According to ωB97M-V/C-PCM//B3LYP-D4, the aqueous oxidation of the Si-C bond of Si(OH)3-CH3 (a cluster model of a low-k organosilicate) by peracetic acid (3 further explicit waters, etchant at 1 mol/L, multistep oxidation) (remark: this method missed its lab check; probably too high, as this functional overestimates saddles with a long O-O bond) has a Gibbs energy barrier at 25 °C (largest rise from the reactants or any minimum reached first) of 171.7 kJ/mol and a log10 of the Eyring rate per bond in s⁻¹ (25 °C, 1 mol/L of etchant) of -17.3.

At the LC-ωPBE-D3(BJ)/SMD//B3LYP-D4 level, Si-N bond breaking by acid hydrolysis (H3O⁺, aqueous) in the Si(CH3)3-NHSiH3 cluster model of SiCN (3 added explicit waters, c(etchant) = 1 mol/L, direct no-adduct path instead of the lowest path located) (remark: this method missed its lab check; ωB97M-V's Si-N barriers are far below those from measured etch rates) shows a Gibbs energy barrier at 25 °C (largest rise from the reactants or any minimum reached first) of 37.6 kJ/mol.

According to ωB97M-V/C-PCM//B3LYP-D4, the Ge(GeH3)F2–H + HF reaction in water (Ge–H cleavage, germanium cluster model) (3 additional explicit water molecules, 1 M etchant, associative mechanism) (remark: this method missed its lab check; ωB97M-V's barriers for Ge and SiGe are far above those from measured etch rates) has a Gibbs energy barrier at 25 °C (largest rise from the reactants or any minimum reached first) of 118.8 kJ/mol and a log10 of the Eyring rate per bond in s⁻¹ (25 °C, 1 mol/L of etchant) of -8.0.

According to r²SCAN-D4/SMD//B3LYP-D4, the aqueous cleavage of the Sb-O bond of Sb(OH)2-OSb(OH)2 (a cluster model of the native oxide of a III-V compound of Sb) by acid hydrolysis with H3O⁺ (associative alternative to the lowest reaction path identified, at 1 M etchant with 3 more explicit waters) (remark: this method missed its lab check; rough, as a constrained structure stands in for a saddle; probably too high, as the hydronium must stay beside the bond) has a Gibbs energy barrier at 25 °C (largest rise from the reactants or any minimum reached first) of 20.7 kJ/mol.

According to r²SCAN-D4/SMD//B3LYP-D4, the aqueous cleavage of the Si-O bond of Si(CH3)2(CH2OC(O)(C(CH3)(=CH2)))-OCH2CH3 by acid hydrolysis with H3O⁺ (3 additional explicit water molecules, 1 M etchant, associative mechanism) (remark: this method missed its lab check) has a Gibbs energy barrier at 25 °C (largest rise from the reactants or any minimum reached first) of 69.1 kJ/mol and a log10 of the Eyring rate per bond in s⁻¹ (25 °C, 1 mol/L of etchant) of 0.7.

At the r²SCAN-D4/SMD//B3LYP-D4 level, the cleavage of the Si–H bond in the Si(GeH3)(SiH3)2–H cluster model of SiGe by HF2⁻ in aqueous solution (1 M etchant, +3 explicit H2O, direct reaction, no adduct formed) (remark: this method missed its lab check) shows a Gibbs energy barrier at 25 °C (largest rise from the reactants or any minimum reached first) of 85.6 kJ/mol and a log10 of the Eyring rate per bond in s⁻¹ (25 °C, 1 mol/L of etchant) of -2.2.

At the ωB97M-V/C-PCM//B3LYP-D4 level, germanium Ge-Ge bond oxidation (aqueous, oxidizer H2O2, cluster model Ge(GeH3)F2-GeH3) (with 3 extra water molecules treated explicitly, 1 mol L⁻¹ etchant, oxidation via a multistep mechanism) (remark: this method missed its lab check; ωB97M-V's barriers for Ge and SiGe are far above those from measured etch rates) shows a Gibbs energy barrier at 25 °C (largest rise from the reactants or any minimum reached first) of 121.9 kJ/mol and a log10 of the Eyring rate per bond in s⁻¹ (25 °C, 1 mol/L of etchant) of -8.6.

At the r²SCAN-D4/SMD//B3LYP-D4 level, the aqueous oxidation of the Si-Si bond of SiF-Si across the dimer of a nine-atom cage cut from Si(100) and capped with H (a cluster model of silicon) by peracetic acid (with 3 extra water molecules treated explicitly, 1 mol L⁻¹ etchant, oxidation via a multistep mechanism) (remark: this method missed its lab check) shows a Gibbs energy barrier at 25 °C (largest rise from the reactants or any minimum reached first) of 57.7 kJ/mol and a log10 of the Eyring rate per bond in s⁻¹ (25 °C, 1 mol/L of etchant) of 2.7.

At the PBE0-D3(BJ)/SMD//B3LYP-D4 level, the aqueous cleavage of the Si-N bond of Si(NH2)-NH at a corner of the cage Si4(NH)6, whose other corners bear H (a cluster model of silicon nitride) by water (associative reaction in pure water with 3 more waters included explicitly) (remark: this method missed its lab check; ωB97M-V's Si-N barriers are far below those from measured etch rates) shows a Gibbs energy barrier at 25 °C (largest rise from the reactants or any minimum reached first) of 76.5 kJ/mol and a log10 of the Eyring rate per bond in s⁻¹ (25 °C, in pure water) of -0.6.

At the r²SCAN-D4/SMD//B3LYP-D4 level, OH⁻-induced gallium–nitrogen bond scission in [Ga(OH)3–NH2]⁻(aq) (a molecular model of GaN under basic conditions) (microsolvated by 3 additional H2O, c(etchant) = 1 mol/L, bond hydrolysis) (remark: this method missed its lab check; continuum solvation is poor at so high a charge; the metal has fewer neighbors than in many solids, so may react far more easily than its film; the metal may hold too few waters; ωB97M-V's barriers on metals are below measured ones) shows a Gibbs energy barrier at 25 °C (largest rise from the reactants or any minimum reached first) of 9.1 kJ/mol and a log10 of the Eyring rate per bond in s⁻¹ (25 °C, 1 mol/L of etchant) of 11.2.

According to ωB97M-V/C-PCM//B3LYP-D4, the aqueous cleavage of the Si-Cl bond of SiH3-Cl by water (3 further explicit waters, in pure water, associative path) (remark: this method missed its lab check) has a Gibbs energy barrier at 25 °C (largest rise from the reactants or any minimum reached first) of 24.2 kJ/mol and a log10 of the Eyring rate per bond in s⁻¹ (25 °C, in pure water) of 8.6.

At the LC-ωPBE-D3(BJ)/SMD//B3LYP-D4 level, the aqueous cleavage of the Si-N bond of Si(CH3)(OH)2-NHSiH3 (a cluster model of SiCN) by acid hydrolysis with H3O⁺ (3 further explicit waters, etchant at 1 mol/L, associative path) (remark: this method missed its lab check; ωB97M-V's Si-N barriers are far below those from measured etch rates) shows a Gibbs energy barrier at 25 °C (largest rise from the reactants or any minimum reached first) of 44.2 kJ/mol and a log10 of the Eyring rate per bond in s⁻¹ (25 °C, 1 mol/L of etchant) of 5.0.